Computed values

r²SCAN gives monoclinic TiVO4 (Pc, monoclinic) a density of electronic states g(E) within roughly 0.4 eV on either side of the Fermi level of 0.286 states/eV per atom and a largest local magnetic moment (spin contribution) of 1.014 Bohr magnetons.